{"compound": "Ba4Ga3Ge", "space_group": "Pmm2", "method": "MACE-MPA-0 (machine-learned potential)", "bulk modulus [GPa]": 24}